{"compound": "InSSbTe2", "space_group": "R3m", "method": "PBE+D3(BJ)", "lowest zone-centre optic mode frequency (negative when imaginary) [cm⁻¹]": 44.41}
{"compound": "TaWN2", "space_group": "Pmm2", "method": "DFT (PBEsol)", "lattice parameter a [Å]": 2.865, "cell parameter along the b axis [Å]": 2.892, "length of lattice vector c [Å]": 5.001, "calculated density [g/cm^3]": 15.74, "mean nearest-neighbour distance [Å]": 2.197, "mean nearest-neighbour (NN) distance of nitrogen for a coordination number of 6 [Å]": 2.199}